Computed values

Calculations on In1 N4 P1 Zn2 (I-4) with PBEsol yield a volumetric mass density of 6.008 g/cc, a mean nearest-neighbour distance of 1.817 Å, a length of lattice vector a of 4.540 Å, a c-axis length of 8.918 Å and a mean distance d_avg of the 4 nearest atoms from the In site of 2.119 Å.

With SOGGA, we obtain for Cd1 Fe1 Ir2 (Fm-3m) (remark: without LO-TO splitting) a maximum zone-center phonon frequency (no LO-TO splitting) of 222 1/cm.

With PBEsol, we obtain for Al4 Ni3 Ru2 Ta1 (P4mm) an optical reflectance for 589 nm light of 48.08 %, an optical constant n at 589 nm of 2.941, an optical extinction coefficient at a wavelength of 589 nm of 2.670, an optical constant n at 193 nm of 1.774 and an optical extinction coefficient at a wavelength of 193 nm of 2.333.

Calculations on Ga1 Mg5 Mn2 (Pbam) with HSE06 yield a ΔE_f of 0.0 eV atom⁻¹.

With PBEsol, we obtain for Ge2 N8 Si1 Zr3 (R3m) a volume per atom of 12 Å^3/atom.

When unstrained YSi2 (alpha-ThSi2 type, I41/amd) is measured, a = 4.04, c = 13.42 Å. When unstrained YSi2 (tetragonal, I41/amd) is measured, the density is 4.39 g/cm³ (theoretical density). With r2SCAN, we obtain for ThSi2-type YSi2 (I41/amd) (+1% biaxial strain in the (110) plane) a length of lattice vector a of 3.984 Å, a c-axis length of 14.70 Å, a volumetric mass density of 4.132 g/cc, a mean nearest-neighbour distance of 2.586 Å, a shortest Si–neighbor distance in the first coordination shell of 2.357 Å and a distance from Si to its farthest first-shell neighbor of 2.414 Å.

Calculations on Ga1 N3 Sc2 (Amm2) with PBEsol (remark: doubtful) yield an effective mass of electrons of 0.67 m₀.

Calculations on FeNi2 (P-3m1) with PBEsol+DMFT yield a largest screened d-shell local moment in the paramagnetic phase of 1.893 Bohr magnetons and a largest instantaneous d-shell magnetic moment of 2.413 Bohr magnetons.